First-principles data

Calculations on LiCsTe (space group P4/nmm) with HSE yield a theoretical energy gap of 3.12 eV.

Calculations on Sr3In2SnGe (space group Imm2) with SevenNet-l3i5 (machine-learned potential) yield a ΔH$_f$ of -0.55 eV atom⁻¹.